Within r²SCAN+rVV10, the removal of one surface atom as SiF4(g) on H-terminated Si(111) (one H per top Si atom) with 7.8 H per nm² replaced by F (1.15 nm² supercell) (remark: not checked against measurements; an upper bound) is found to have an energy cost of removal at the easiest site found, with any ligands abstracted from the surface of 4.76 eV. Within rev-vdW-DF2//r²SCAN+rVV10, the removal of one surface atom as GaF3(g) on HF/a-InGaZnO₄ (coverage 6.0 nm⁻², clean starting surface) (1.16 nm² supercell) (remark: not checked against measurements; a rebuilt layer, which a real surface needn't reach; an upper bound; one patch of a glass that a learned potential made) is found to have an energy cost of removal at the easiest site found, with any ligands abstracted from the surface of 3.84 eV. Within HSE06//r²SCAN+rVV10, the removal of one surface atom as H2O(g) on initially bare HfO₂(-111) (monoclinic phase) + 5.3 HCl/nm² adsorbed (1.31 nm² supercell) (remark: not checked against measurements; a rebuilt layer, which a real surface needn't reach; an upper bound) is found to have an energy cost of removal at the easiest site found, with any ligands abstracted from the surface of 0.97 eV. Within RPBE//r²SCAN+rVV10, the removal of one surface atom as MoF6(g) on F-decorated MoS₂ single layer, 5.7 F adatoms per nm² (1.40 nm² supercell) (remark: not checked against measurements; a rebuilt layer, which a real surface needn't reach; an upper bound; its electronic state is in doubt) is found to have an energy cost of removal at the easiest site found, with any ligands abstracted from the surface of -1.67 eV.